{"formula": "F-terminated MgO(111) (initial bridging fluorine coverage 13.1 nm⁻²) with 2.2 O per nm² exchanged for 2 F each", "case": "reaction O(surface) + F2(g) → 2 F(surface) + 1/2 O2(g), surface unit cell of 0.92 nm²", "xc": "HSE06//r²SCAN+rVV10", "remark": "not checked against measurements; a rebuilt layer, which a real surface needn't reach", "mean ΔE_rxn from zero up to this coverage [eV]": -4.04}